DFT results

With transition-state theory on r2SCAN+rVV10 (no better than guessing on published processes), we obtain for the initial uptake of (cyclopentadienyl)tris(dimethylamido)hafnium after the inhibitor (dimethylamino)trimethylsilane (100 Pa; a full layer wherever it stays) on clean Cu(111) compared with amorphous SiO2 with an OH density of 4.1 nm⁻² (p_precursor = 10 Pa) (remark: this method missed its lab check on sticking probabilities; first steps on ideal surfaces, not a film's selectivity; one patch of a glass that a learned potential made; the slab has a lower form; this approach missed its lab check on selectivity; uptake on Cu(111) may be too high; uptake on SiO2 is rough) a log10 of the uptake rate ratio of Cu(111) to SiO2 at 150 °C of 29.4 and a log10 of the uptake rate ratio of Cu(111) to SiO2 at 250 °C of 25.3.